Computed values

Si⁻ production from gas-phase SiS by electron attachment with S atom loss was studied in r²SCAN-D4//ωB97X-D3(BJ) (remark: not checked against measurements), where its thermochemical threshold at 0 K equals 4.72 eV.
Within CCSD(T)//ωB97X-D3(BJ), the dissociative attachment process e + SiI$_4$ → I + SiI$_3$⁻ in the gas phase (remark: not checked against measurements) is found to have a thermochemical threshold at 0 K of -0.52 eV.
Within r²SCAN-D4//ωB97X-D3(BJ), the dissociative attachment process e + AsF$_2$Br → Br + AsF$_2$⁻ in the gas phase (remark: not checked against measurements) is found to have a thermochemical threshold at 0 K of 1.93 eV.
Within ωB97M-V//ωB97X-D3(BJ), the gas-phase dissociative electron attachment e⁻ + Ru(cod)(CO) → Ru(cod)⁻ + CO (cod: 1,5-cyclooctadiene) (remark: not checked against measurements) is found to have a thermochemical threshold at 0 K of 1.47 eV.